First-principles data

r²SCAN+rVV10, harmonic gives MgSi2B2O8 (P-1) a frequency of the lowest-lying optic mode at the Brillouin-zone centre (r²SCAN, imaginary taken as negative) of 174 cm⁻¹, a highest optical phonon frequency at the Gamma point calculated with r2SCAN without LO/TO splitting of 1298 cm⁻¹, a r2SCAN minimum phonon frequency ω_min over cell-doubling modes (< 0 if imaginary) of 78 cm⁻¹, a largest imaginary phonon frequency (r2SCAN, given as negative, 0 if none) of 0 cm⁻¹, a highest frequency in the r²SCAN phonon dispersion of 1353 cm⁻¹ and an average phonon frequency (r2SCAN) of 590 cm⁻¹.